DFT results

gas-phase reaction AlMe2(OH) → AlMe2 + OH by PBE0-D3(BJ) -> d$_{reactant}$(Al-O), leaving ligand 1.705 Å, summed Wiberg-Mayer bond order to the departing ligand 0.83, inverse compliance constant of the breaking bond 384 N/m, Bader charge of the leaving ligand in the reactant -0.85 e, electronic dissociation energy with fragments kept at their geometries in the reactant 538 kJ/mol
gas-phase reaction Al(OSiMe3)3 → Al(OSiMe3)2 + OSiMe3 by PBE0-D3(BJ) -> d$_{reactant}$(Al-O), leaving ligand 1.676 Å, summed Wiberg-Mayer bond order to the departing ligand 0.79, inverse compliance constant of the breaking bond 443 N/m, Bader charge of the leaving ligand in the reactant -0.84 e, electronic dissociation energy with fragments kept at their geometries in the reactant 553 kJ/mol